Compound	System	Functional	Remark	Result
amorphous InGaO_x (In/Ga = 1/5)	O atom (bonded to 3 Ga; to 1 In and 3 Ga without the defect; 3.93 Å from the defect) at an O vacancy (charge +2; the missing O was bonded to 1 In and 2 Ga; nearest metals Ga at 2.5 Å, In at 2.7 Å, In at 3.4 Å, Ga at 3.6 Å and Ga at 3.7 Å)	r2SCAN meta-GGA	such values missed their lab check; a learned potential made the glass; includes a lasting rearrangement of the glass	¹⁷O quadrupolar coupling constant C_Q 5.40 MHz; quadrupolar asymmetry parameter η_Q 0.17
amorphous In-Ga oxide (In:Ga = 1:1)	O atom (bonded to 1 In and 2 Ga; 3.62 Å from the defect) at interstitial H (charge +1; as a hydroxyl; nearest metals In at 2.4 Å, Ga at 2.4 Å, Ga at 2.5 Å, In at 2.6 Å and In at 3.8 Å)	LAK on r²SCAN geometries	such values missed their lab check; a learned potential made the glass	¹⁷O quadrupolar coupling constant C_Q 3.17 MHz
amorphous GaZnO_x (Ga/Zn = 5/1)	O atom (bonded to 2 Ga and 1 Zn; 3.53 Å from the defect) at an O vacancy (charge 0; the missing O was bonded to 3 Ga; nearest metals Ga at 1.2 Å, Ga at 1.7 Å, Ga at 2.6 Å, Ga at 3.1 Å and Ga at 3.1 Å)	LAK on r²SCAN geometries	such values missed their lab check; a learned potential made the glass; includes a lasting rearrangement of the glass	¹⁷O quadrupolar coupling constant C_Q 5.04 MHz
amorphous oxide with a metal composition of In:Ga:Zn = 1:2:1	O atom (bonded to 2 Ga and 1 Zn; 3.40 Å from the defect) at interstitial H (charge -1; as a hydroxyl; nearest metals Ga at 2.4 Å, Zn at 2.6 Å, In at 3.0 Å, Ga at 3.1 Å and Ga at 3.5 Å)	r2SCAN meta-GGA	such values missed their lab check; a learned potential made the glass; it may ionize in a larger cell; metals trap two of the electrons, and in HSE06 such forms are almost never as stable as charge +1; the sign means little, as η is near 1	¹⁷O quadrupolar coupling constant C_Q -5.19 MHz; quadrupolar asymmetry parameter η_Q 0.97